Relaxed structures from a DFT study of Cl on Te's site at the Te core of the 30° Shockley partial in ZnTe (F-43m)

They can include metastable forms and reference structures, such as a clean host or a free molecule. Learned potentials proposed many of the starting structures, and made any amorphous part.

The defect in the dipole's cell (ClTe287Zn288, charge +1), relaxed in r2SCAN:
576
Lattice="23.1802 -21.2111 1.0321 21.8721 21.2111 -1.1864 0 0 17.2967" pbc="T T T"
Te 11.877 10.106 -0.566
Zn 14.384 10.984 -0.453
Zn 29.395 11.082 -0.526
Te 29.402 13.711 -0.487
Te 16.909 6.552 -0.39
Zn 19.409 7.455 -0.351
Zn 26.928 7.534 -0.411
Te 19.403 10.111 -0.382
Te 26.913 10.169 -0.431
Zn 21.901 11.012 -0.377
Te 14.413 13.653 -0.444
Te 21.921 13.661 -0.353
Zn 16.926 14.53 -0.367
Zn 24.419 14.565 -0.384
Zn 24.517 3.982 -0.265
Te 24.453 6.622 -0.349
Te 24.465 17.208 -0.311
Zn 19.505 18.09 -0.266
Te 27.24 -0.454 -0.054
Zn 22.232 0.44 -0.071
Zn 29.671 0.506 -0.073
Zn 14.782 0.368 -0.006
Zn 19.913 -3.099 0.108
Te 17.436 -3.99 0.173
Zn 27.435 -3.107 0.151
Te 32.582 -3.918 0.279
Cl 12.555 -0.704 0.282
Te 15.006 -7.506 0.357
Zn 32.565 -6.615 0.375
Zn 12.482 -3.219 0.384
Zn 10.028 -6.617 0.596
Zn 35.121 -3.143 0.649
Te 9.996 -3.988 0.656
Te 40.165 -4.021 0.741
Zn 5.093 -3.089 0.811
Te 35.361 -0.452 0.946
Te 42.822 -0.462 0.9
Te 5.205 -0.442 0.92
Zn 2.749 0.459 1.02
Zn 40.362 0.452 0.957
Te 40.552 3.096 1.177
Zn 5.516 3.974 1.273
Zn 35.69 4.101 1.331
Te 35.675 6.712 1.405
Zn 33.169 0.733 1.539
Te 10.711 2.931 1.51
Zn 8.102 7.459 1.483
Te 33.18 3.291 1.596
Zn 30.652 7.589 1.61
Te 30.649 10.208 1.621
Zn 13.181 3.896 1.743
Te 13.149 6.558 1.67
Te 28.192 6.652 1.746
Te 15.646 10.108 1.719
Zn 25.651 11.04 1.739
Zn 28.149 14.575 1.692
Zn 28.225 4.022 1.821
Te 20.693 6.602 1.821
Zn 15.651 7.446 1.759
Zn 23.182 7.496 1.81
Te 23.161 10.14 1.783
Zn 18.149 10.995 1.775
Te 18.173 13.652 1.795
Te 25.657 13.678 1.768
Zn 20.678 14.546 1.813
Te 18.274 3.066 1.878
Te 25.781 3.087 1.906
Zn 20.762 3.957 1.902
Te 20.73 17.197 1.886
Zn 23.238 18.107 1.864
Zn 11.091 0.334 2.023
Te 23.501 -0.452 2.106
Te 30.969 -0.441 2.117
Zn 18.49 0.432 2.085
Zn 25.965 0.45 2.086
Te 16.023 -0.484 2.163
Te 26.159 -18.104 2.28
Zn 21.188 -17.211 2.309
Te 21.177 -3.978 2.28
Te 28.735 -3.972 2.34
Zn 16.195 -3.124 2.341
Zn 23.662 -3.098 2.266
Te 21.25 -14.566 2.389
Te 28.752 -14.58 2.4
Zn 23.758 -13.681 2.371
Te 23.775 -11.029 2.397
Zn 26.281 -10.158 2.415
Zn 18.784 -10.142 2.434
Te 18.754 -7.503 2.416
Te 26.271 -7.5 2.382
Zn 21.244 -6.623 2.365
Zn 28.776 -6.642 2.435
Zn 31.242 -3.121 2.389
Zn 16.307 -13.643 2.476
Te 31.301 -11.078 2.505
Te 16.287 -11.014 2.513
Zn 13.758 -6.669 2.541
Te 13.737 -4.036 2.521
Zn 33.807 -10.201 2.611
Te 33.822 -7.516 2.56
Zn 11.277 -10.145 2.68
Te 11.267 -7.523 2.729
Zn 36.342 -6.677 2.744
Te 36.393 -4.002 2.814
Zn 8.786 -3.12 2.886
Zn 38.931 -3.132 2.908
Te 6.295 -4.006 2.954
Te 8.829 -0.498 3.111
Te 39.093 -0.467 3.103
Zn 6.405 0.485 3.093
Zn 36.664 0.505 3.132
Zn 44.078 0.452 3.074
Te 1.488 -0.449 3.169
Te 6.776 3.102 3.437
Zn 39.354 4.017 3.354
Te 36.847 3.127 3.465
Zn 9.369 3.874 3.62
Zn 34.425 7.582 3.589
Te 9.358 6.552 3.652
Zn 31.885 4.132 3.778
Te 31.922 6.735 3.756
Zn 11.868 7.428 3.815
Te 11.879 10.109 3.76
Zn 29.387 11.069 3.799
Te 29.387 13.692 3.839
Te 14.512 3.05 3.945
Te 16.932 6.595 3.939
Zn 26.925 7.527 3.912
Te 19.41 10.129 3.943
Te 26.905 10.16 3.893
Zn 14.386 10.985 3.873
Zn 21.907 11.02 3.948
Te 14.414 13.654 3.88
Zn 24.417 14.566 3.941
Te 29.488 3.125 3.99
Zn 17.002 3.946 4.029
Te 24.45 6.619 3.974
Zn 19.428 7.479 3.978
Te 21.919 13.666 3.97
Zn 16.927 14.53 3.958
Te 24.454 17.209 4.012
Te 22.043 3.08 4.08
Zn 24.514 3.979 4.057
Zn 19.504 18.09 4.059
Zn 22.229 0.44 4.248
Te 12.347 -0.505 4.267
Te 19.76 -0.454 4.262
Te 27.238 -0.453 4.27
Zn 14.781 0.432 4.326
Zn 29.669 0.506 4.251
Zn 24.925 -17.215 4.449
Te 24.939 -3.975 4.445
Zn 19.914 -3.095 4.434
Te 22.406 -18.11 4.461
Te 24.995 -14.563 4.529
Te 22.502 -7.5 4.532
Zn 24.999 -6.628 4.533
Te 17.443 -3.99 4.508
Zn 27.432 -3.105 4.475
Te 17.518 -14.557 4.625
Zn 20.021 -13.672 4.56
Zn 27.514 -13.697 4.564
Te 20.025 -11.028 4.592
Te 27.537 -11.035 4.583
Zn 22.524 -10.149 4.558
Te 30.058 -7.507 4.612
Zn 17.497 -6.629 4.582
Te 32.582 -3.92 4.602
Zn 30.055 -10.186 4.66
Zn 15.037 -10.149 4.693
Te 15.015 -7.521 4.694
Zn 32.564 -6.617 4.698
Zn 12.44 -3.118 4.66
Te 12.536 -11.009 4.824
Zn 10.015 -6.659 4.919
Te 9.998 -4.044 5
Zn 35.122 -3.144 4.973
Te 40.165 -4.021 5.066
Zn 5.082 -3.093 5.138
Te 42.821 -0.462 5.226
Te 5.181 -0.446 5.249
Te 35.363 -0.452 5.271
Zn 2.732 0.46 5.347
Zn 40.362 0.453 5.282
Zn 10.05 0.304 5.418
Te 40.549 3.098 5.502
Zn 5.529 3.97 5.614
Zn 35.69 4.1 5.655
Te 35.675 6.711 5.729
Te 10.59 2.958 5.798
Zn 8.117 7.431 5.825
Zn 33.169 0.731 5.864
Te 33.18 3.29 5.921
Zn 30.652 7.588 5.934
Te 30.649 10.206 5.945
Te 13.126 6.52 5.997
Te 15.64 10.101 6.045
Zn 28.14 14.575 6.017
Zn 13.135 3.824 6.058
Zn 28.224 4.021 6.145
Te 20.702 6.608 6.146
Te 28.191 6.651 6.07
Zn 15.627 7.432 6.086
Zn 23.188 7.499 6.135
Te 23.162 10.141 6.108
Zn 18.143 10.992 6.102
Zn 25.65 11.038 6.064
Te 18.171 13.651 6.12
Te 25.651 13.674 6.092
Zn 20.676 14.545 6.139
Te 18.294 3.074 6.21
Te 25.779 3.088 6.23
Zn 20.774 3.963 6.231
Te 20.729 17.197 6.212
Zn 23.237 18.106 6.192
Te 23.497 -0.451 6.429
Te 30.968 -0.441 6.441
Zn 18.502 0.433 6.412
Zn 25.962 0.45 6.41
Te 16.049 -0.463 6.478
Te 26.163 -18.104 6.603
Zn 21.184 -17.209 6.632
Te 21.176 -3.975 6.607
Zn 23.66 -3.096 6.592
Te 21.248 -14.564 6.713
Te 28.758 -14.583 6.728
Zn 23.755 -13.679 6.694
Te 23.773 -11.027 6.72
Zn 26.279 -10.156 6.737
Te 18.752 -7.5 6.744
Te 26.269 -7.498 6.705
Zn 21.242 -6.621 6.691
Te 28.733 -3.97 6.663
Zn 16.156 -3.103 6.653
Zn 31.242 -3.121 6.712
Zn 16.307 -13.646 6.804
Te 31.306 -11.094 6.834
Te 16.288 -11.018 6.844
Zn 18.784 -10.139 6.761
Zn 28.775 -6.639 6.754
Te 13.7 -4.008 6.81
Zn 33.804 -10.198 6.934
Te 33.822 -7.515 6.883
Zn 13.748 -6.628 6.854
Zn 11.277 -10.141 7.006
Te 11.266 -7.522 7.059
Zn 36.342 -6.676 7.068
Te 36.395 -4.001 7.138
Zn 8.754 -3.065 7.168
Zn 38.932 -3.131 7.233
Te 6.281 -4.012 7.277
Te 39.096 -0.466 7.43
Zn 6.475 0.396 7.415
Zn 44.078 0.453 7.402
Te 8.871 -0.511 7.546
Te 1.487 -0.449 7.502
Zn 36.667 0.507 7.458
Zn 39.355 4.019 7.681
Te 6.758 3.057 7.774
Te 36.848 3.129 7.791
Zn 34.425 7.582 7.913
Zn 9.341 3.794 7.968
Te 9.361 6.508 8.002
Zn 31.884 4.131 8.102
Te 31.922 6.735 8.08
Zn 11.858 7.429 8.131
Te 11.877 10.11 8.081
Zn 29.388 11.071 8.122
Zn 26.927 7.529 8.238
Te 26.907 10.162 8.218
Zn 14.384 10.988 8.196
Te 14.414 13.657 8.204
Te 29.389 13.694 8.16
Te 14.494 3.015 8.262
Te 29.486 3.124 8.314
Zn 16.97 3.934 8.338
Te 16.93 6.589 8.259
Te 24.453 6.621 8.3
Zn 19.425 7.477 8.298
Te 19.411 10.128 8.267
Zn 21.907 11.02 8.272
Te 21.921 13.668 8.295
Zn 16.928 14.533 8.282
Zn 24.418 14.568 8.265
Te 24.458 17.211 8.339
Te 22.05 3.081 8.408
Zn 24.518 3.982 8.384
Zn 19.507 18.092 8.386
Te 12.337 -0.546 8.511
Te 19.767 -0.45 8.595
Te 27.235 -0.454 8.595
Zn 14.731 0.354 8.646
Zn 22.233 0.441 8.577
Zn 29.666 0.505 8.575
Te 22.404 -18.109 8.783
Zn 24.922 -17.213 8.768
Te 17.426 -3.98 8.822
Te 24.938 -3.975 8.771
Zn 19.901 -3.092 8.757
Zn 27.432 -3.106 8.8
Te 24.994 -14.562 8.85
Zn 20.022 -13.671 8.886
Zn 27.51 -13.69 8.883
Te 20.025 -11.028 8.918
Te 27.537 -11.03 8.903
Zn 22.524 -10.148 8.884
Te 22.501 -7.499 8.858
Te 30.058 -7.499 8.932
Zn 17.488 -6.617 8.906
Zn 24.999 -6.628 8.858
Te 32.582 -3.918 8.926
Te 17.519 -14.555 8.954
Zn 30.053 -10.174 8.972
Zn 15.034 -10.137 9.016
Te 15.005 -7.509 9.01
Zn 32.566 -6.614 9.021
Zn 12.466 -3.074 9.011
Te 12.537 -11.01 9.148
Zn 10.01 -6.629 9.242
Te 9.999 -4.022 9.298
Zn 35.122 -3.143 9.298
Te 40.167 -4.018 9.391
Zn 5.085 -3.087 9.463
Te 35.362 -0.451 9.595
Te 42.829 -0.46 9.558
Te 5.183 -0.44 9.588
Zn 40.367 0.452 9.608
Zn 2.735 0.46 9.68
Te 40.553 3.097 9.826
Zn 5.507 3.979 9.916
Zn 35.69 4.104 9.98
Te 35.674 6.714 10.055
Zn 8.1 7.471 10.117
Zn 33.169 0.733 10.188
Te 10.684 2.982 10.194
Te 33.18 3.292 10.245
Te 13.152 6.578 10.317
Zn 30.652 7.588 10.259
Te 30.648 10.206 10.269
Zn 28.151 14.586 10.335
Zn 13.163 3.911 10.353
Te 28.191 6.651 10.396
Zn 15.653 7.46 10.404
Te 15.65 10.122 10.369
Te 23.165 10.145 10.432
Zn 18.153 11.004 10.425
Zn 25.653 11.044 10.387
Te 18.177 13.66 10.445
Te 25.66 13.683 10.415
Te 18.287 3.075 10.526
Zn 28.224 4.021 10.471
Te 20.7 6.61 10.469
Zn 23.187 7.502 10.459
Zn 20.683 14.551 10.464
Te 20.736 17.202 10.538
Zn 23.245 18.11 10.519
Zn 11.156 0.32 10.626
Te 25.78 3.087 10.557
Zn 20.768 3.964 10.552
Zn 18.507 0.437 10.744
Zn 25.961 0.449 10.737
Te 16.058 -0.469 10.806
Te 23.496 -0.45 10.761
Te 30.968 -0.44 10.764
Te 26.151 -18.102 10.926
Te 21.171 -3.974 10.93
Zn 23.656 -3.096 10.916
Zn 21.19 -17.211 10.958
Te 21.252 -14.565 11.038
Te 28.751 -14.574 11.046
Zn 23.76 -13.681 11.02
Te 23.777 -11.029 11.044
Te 26.271 -7.5 11.029
Zn 21.239 -6.619 11.015
Te 28.735 -3.972 10.987
Zn 16.167 -3.103 10.986
Zn 31.242 -3.12 11.036
Zn 16.305 -13.635 11.13
Te 31.301 -11.067 11.149
Zn 26.283 -10.158 11.063
Zn 18.781 -10.136 11.085
Te 18.747 -7.497 11.066
Zn 28.777 -6.643 11.08
Te 13.715 -4.024 11.138
Te 16.282 -11.005 11.172
Te 33.824 -7.512 11.208
Zn 13.751 -6.644 11.187
Zn 33.808 -10.195 11.257
Zn 11.276 -10.143 11.328
Te 11.265 -7.524 11.374
Zn 36.344 -6.675 11.393
Te 36.395 -4 11.462
Zn 8.799 -3.098 11.496
Te 6.303 -3.996 11.599
Zn 38.933 -3.131 11.558
Te 8.862 -0.471 11.743
Zn 6.436 0.485 11.742
Zn 44.092 0.451 11.734
Te 39.094 -0.466 11.752
Te 1.506 -0.447 11.843
Zn 36.666 0.507 11.78
Zn 39.356 4.018 12.003
Te 6.769 3.114 12.08
Te 36.849 3.128 12.114
Zn 9.343 3.94 12.248
Zn 34.426 7.587 12.239
Te 9.348 6.601 12.305
Zn 31.885 4.134 12.427
Te 31.923 6.738 12.405
Te 11.882 10.121 12.41
Zn 29.388 11.073 12.445
Zn 11.869 7.442 12.457
Te 26.907 10.164 12.542
Zn 14.389 10.991 12.523
Te 14.417 13.659 12.53
Te 29.389 13.698 12.483
Te 14.508 3.062 12.571
Te 29.488 3.126 12.639
Te 16.934 6.6 12.584
Te 24.451 6.621 12.624
Zn 19.43 7.483 12.623
Zn 26.925 7.53 12.562
Te 19.414 10.133 12.592
Zn 21.911 11.024 12.597
Te 21.928 13.671 12.62
Zn 16.93 14.533 12.608
Zn 24.426 14.573 12.59
Te 22.043 3.08 12.732
Zn 16.998 3.95 12.663
Zn 24.513 3.98 12.708
Te 24.473 17.216 12.663
Zn 19.507 18.091 12.71
Te 19.756 -0.453 12.933
Te 27.239 -0.453 12.919
Zn 14.786 0.444 12.928
Zn 22.226 0.44 12.909
Zn 29.67 0.506 12.9
Te 12.361 -0.478 12.966
Te 22.409 -18.11 13.111
Zn 24.928 -17.215 13.1
Te 24.939 -3.975 13.092
Zn 19.908 -3.094 13.085
Zn 27.433 -3.106 13.123
Te 24.999 -14.564 13.179
Zn 20.023 -13.672 13.208
Zn 27.517 -13.696 13.213
Te 20.026 -11.028 13.238
Te 27.539 -11.035 13.232
Zn 22.526 -10.149 13.206
Te 22.503 -7.5 13.179
Zn 17.491 -6.625 13.233
Zn 25 -6.629 13.181
Te 17.433 -3.987 13.151
Te 17.52 -14.555 13.273
Zn 30.056 -10.183 13.307
Zn 15.031 -10.127 13.349
Te 30.059 -7.505 13.26
Zn 32.565 -6.615 13.346
Te 32.582 -3.918 13.25
Zn 12.43 -3.081 13.255
Te 14.999 -7.494 13.355
Te 12.535 -11.003 13.475
Zn 10.014 -6.647 13.555
Te 10.001 -4.03 13.628
Zn 35.122 -3.142 13.621
Te 40.167 -4.019 13.716
Zn 5.104 -3.081 13.783
Te 35.362 -0.451 13.918
Te 42.823 -0.461 13.878
Te 5.252 -0.437 13.932
Zn 40.363 0.453 13.931
Zn 10.048 0.329 14.035
Zn 2.787 0.456 14.014
Te 40.552 3.098 14.15
Zn 5.531 3.97 14.258
Zn 35.691 4.102 14.303
Te 10.567 2.986 14.414
Te 35.676 6.712 14.378
Zn 33.17 0.733 14.511
Zn 8.111 7.448 14.48
Te 33.181 3.292 14.569
Te 13.125 6.519 14.642
Zn 30.653 7.594 14.583
Te 30.651 10.214 14.593
Zn 13.104 3.827 14.657
Te 28.193 6.655 14.719
Zn 15.627 7.427 14.73
Te 15.64 10.096 14.694
Zn 25.653 11.044 14.713
Te 25.663 13.682 14.741
Zn 28.155 14.588 14.663
Zn 28.225 4.024 14.794
Te 20.697 6.603 14.794
Zn 23.185 7.499 14.785
Te 23.164 10.142 14.757
Zn 18.144 10.989 14.75
Te 18.173 13.649 14.769
Zn 20.679 14.544 14.788
Zn 23.244 18.105 14.839
Te 18.279 3.066 14.855
Te 25.781 3.088 14.879
Zn 20.766 3.958 14.881
Te 20.735 17.196 14.861
Te 16.006 -0.48 15.124
Te 23.502 -0.452 15.083
Te 30.969 -0.44 15.089
Zn 18.48 0.43 15.078
Zn 25.966 0.451 15.061
Zn 23.663 -3.098 15.24
Te 26.17 -18.105 15.255
Zn 21.187 -17.21 15.282
Zn 23.758 -13.68 15.342
Zn 21.245 -6.624 15.338
Te 21.178 -3.978 15.253
Te 28.735 -3.971 15.31
Zn 16.176 -3.118 15.307
Te 21.251 -14.565 15.361
Te 28.759 -14.583 15.382
Te 23.775 -11.029 15.368
Zn 26.281 -10.157 15.386
Zn 18.786 -10.142 15.408
Te 18.754 -7.503 15.389
Te 26.271 -7.499 15.352
Zn 28.776 -6.64 15.403
Zn 31.243 -3.12 15.361
Zn 16.308 -13.644 15.451
Te 31.303 -11.081 15.489
Te 16.289 -11.015 15.489
Te 33.822 -7.512 15.533
Zn 13.735 -6.597 15.519
Te 13.682 -3.948 15.453
Zn 33.805 -10.195 15.585
Zn 11.279 -10.133 15.655
Te 11.262 -7.508 15.704
Zn 36.342 -6.674 15.717
Te 36.394 -4 15.787
Zn 8.783 -3.03 15.787
Te 6.312 -3.994 15.926
Zn 38.931 -3.131 15.881
Zn 44.085 0.453 16.049
Te 1.497 -0.45 16.146
Te 39.092 -0.466 16.076
Zn 6.603 0.384 16.097
Zn 36.664 0.506 16.105
Te 9.038 -0.491 16.246
Zn 39.355 4.016 16.327
Te 6.769 3.055 16.424
Te 36.848 3.128 16.438
Zn 9.332 3.812 16.58
Zn 34.426 7.583 16.561
Zn 31.885 4.133 16.75
Te 9.363 6.512 16.655
Te 31.923 6.737 16.728
Zn 11.863 7.425 16.779
Te 14.431 2.967 16.903
Te 29.488 3.125 16.962
Zn 16.944 3.889 16.985
Te 22.047 3.079 17.056
Te 19.761 -0.457 17.244
Te 22.408 -18.11 17.433
Zn 24.927 -17.216 17.418
Te 24.942 -3.977 17.418
Te 24.994 -14.563 17.5
Zn 20.023 -13.674 17.533
Zn 27.51 -13.691 17.534
Zn 22.527 -10.151 17.531
Te 22.505 -7.502 17.504
Zn 25.002 -6.63 17.506
Te 17.52 -14.558 17.598
Te 20.027 -11.03 17.564
Te 27.536 -11.031 17.554
Zn 30.05 -10.172 17.629
Te 30.057 -7.498 17.584
Zn 17.497 -6.631 17.554
Zn 15.034 -10.138 17.659
Te 12.537 -11.007 17.795
